Calculated properties

Ag₄Al [Immm, orthorhombic] was studied in GAM, where its lowest ω_opt(Γ) (< 0 if imaginary) equals 54.39 1/cm. Rb₂LiRhBr₆ [P3̄m1, trigonal] was studied in SevenNet-0+D3(BJ) (machine-learned potential), where its formation enthalpy equals -1.5 eV atom⁻¹. MoMnFeAl [P4mm] (+3.6% biaxial strain in the (100) plane) was studied in LAK, where its volume equals 14 Å³/atom. Hf₂Zr₂Se₅Te₃ [Pm, monoclinic] was studied in rVV10, where its volume equals 28 Å³/atom.